First-principles data

Compound, Case, Theory, Remark, Result
La substituting for Si near the a-La2O3/a-SiO2 interface, "0.6 Å into the amorphous SiO2 from interface 1, at a site bonded to 4 O, Fermi level at the VBM of amorphous La2O3, against double hcp La and Si", HISS, one site in one model; a hybrid's energy for a metal is a doubtful reference; not checked against measurements, formation energy (charge -1) 3.05 eV
cyclo[C(CH3)N(CH3)SiH2N(CH3)] on Ni/Si-terminated NiSi(010) (b < a < c), -, rev-vdW-DF2, this method missed its lab check, "formation energy (against CH4(g), NH3(g), SiH4(g) and H2(g)) 1.83 eV"
As vacancy near the interface of Al0.25Ga0.75As strained in-plane to the GaAs(001) lattice, "6.4 Å into the GaAs from interface 1, at a site bonded to 4 Ga, Fermi level at the VBM of GaAs, against grey As", DFT (r2SCAN), one site in one model; not checked against measurements, formation energy (charge +3) 3.81 eV; formation energy (charge +2) 3.65 eV; formation energy (charge +1) 3.25 eV; formation energy (charge 0) 3.74 eV; formation energy (charge -1) 4.15 eV
C on Si's site near the interface of nitrided SiO2 on 4H-SiC(11-20), "0.9 Å into the 4H-SiC from interface 1, at a site bonded to 1 C + 2 N + 1 O, Fermi level at the VBM of 4H-SiC, against graphite and Si", hybrid DFT (HSE06), one site in one model; not checked against measurements, formation energy (charge +2) 5.92 eV; formation energy (charge +1) 5.49 eV; formation energy (charge 0) 5.50 eV; formation energy (charge -1) 8.92 eV; formation energy (charge -2) 12.76 eV
O_i near the a-Al2O3/bixbyite In2O3(001) interface, "0.4 Å into the amorphous Al2O3 from interface 2, bonded to 2 Al + 1 In at charge +2, bonded to 4 Al at charge -2, Fermi level at the VBM of bixbyite In2O3, against O2 molecules", HISS, one site in one model; the defect moves or rebonds away from this site; not checked against measurements, formation energy (charge 0) 1.25 eV
SiICH3 on the Si-terminated C49-TiSi2(021) surface (a < c < b), -, rev-vdW-DF2, "this method missed its lab check; some starts fell apart, so it may be short-lived", "formation energy (against CH4(g), SiH4(g), HI(g) and H2(g)) -1.40 eV"
interstitial H near SiO2 on polar Al0.25Ga0.75N faces, "2.4 Å into the amorphous SiO2 from interface 1, the metal face, (0001), of Al0.25Ga0.75N against SiO2, bonded to 1 O at charge +1, bonded to 1 Al + 1 Si at charge -1, Fermi level at the VBM of Al0.25Ga0.75N, against H2 molecules", HISS, one site in one model; its depth differs with its charge; not checked against measurements, formation energy (charge -1) 3.39 eV
cyclo-CH2CHCHCHCHCH adsorbed on the Al/Ru-terminated RuAl(110) surface, -, optB88-vdW//rev-vdW-DF2, the same calculation in rev-vdW-DF2 missed its lab check, formation energy (against CH4(g) and H2(g)) 4.72 eV
Si-terminated MoSi2(10-11) slab (hexagonal bulk structure) with CH3CHCHC adsorbed, -, r²SCAN+rVV10//rev-vdW-DF2, the same calculation in rev-vdW-DF2 missed its lab check, formation energy (against CH4(g) and H2(g)) 3.94 eV
interstitial O near the a-HfO2/a-In2O3 interface, "2.5 Å deep in a-HfO2 from interface 1, 2 Hf + 1 O bonded in charge state +2, 3 Hf bonded in charge state -2, EF = VBM of amorphous In2O3, O2-molecule chemical potential", hybrid DFT (HSE06), one site in one model; not checked against measurements, formation energy (charge +1) 0.20 eV; formation energy (charge 0) 0.83 eV
Si monovacancy near the interface between HfO2 and Si(001), "8.5 Å into the Si from interface 2, the lower (001) face of Si against HfO2, at a site bonded to 4 Si, Fermi level at the VBM of Si, against Si", DFT (r2SCAN), one site in one model; not checked against measurements, formation energy (charge 0) 3.89 eV; formation energy (charge -1) 4.38 eV
interstitially incorporated H close to where an amorphous Al2O3 film meets a single layer of MoS2, "0.1 Å into the monolayer MoS2 from interface 2, bonded to 1 O at charge +1, bonded to 1 Al at charge -1, Fermi level at the VBM of monolayer MoS2, against H2 molecules", HISS, one site in one model; includes a wider rearrangement of the stack; its depth differs with its charge; not checked against measurements, formation energy (charge +1) -3.94 eV
O interstitial in amorphous In-Ga-Zn-O (In:Ga:Zn = 2:1:3), "at a site where it rests at charge 0 as a peroxide ion, with O bonded to Zn at 2.01 Å, Ga at 2.13 Å, Zn at 2.39 Å, and O bonded to Zn at 1.98 Å, Zn at 2.09 Å, In at 2.50 Å, Fermi level at the conduction band minimum, against ½O2", HISS, "a learned potential made the glass; not checked against measurements, and a related check on crystals missed; a single hole may be bound too weakly; one site in one model", formation energy (charge -1) -0.01 eV
RhCl(CO) adsorbed on Rh(211) with an O precoverage of 15.0 nm⁻², slab area 1.07 × 10⁻¹⁴ cm² per cell, RPBE//rev-vdW-DF2, "the same calculation in rev-vdW-DF2 missed its lab check on clean surfaces; the surface itself rearranges; the layer rearranges into a higher form than its reference, and a lower one may exist; the search may have missed a lower arrangement of the layer", "formation energy (against Rh(s), CH4(g), H2O(g), HCl(g) and H2(g)) 1.91 eV"
"Zn interstitial at the a-SiO2/a-InGaZnO4 interface, structural model 2", "0.7 Å into the amorphous SiO2 from interface 1, bonded to 4 O at charge +2, bonded to 4 O at charge 0, Fermi level at the VBM of amorphous InGaZnO4, against hcp Zn", DFT (r2SCAN), one site in one model; includes a wider rearrangement of the stack; not checked against measurements, formation energy (charge 0) -0.27 eV
CCCHCHCO on Ir(100), -, rev-vdW-DF2, this method missed its lab check, "formation energy (against CH4(g), H2O(g) and H2(g)) 4.98 eV"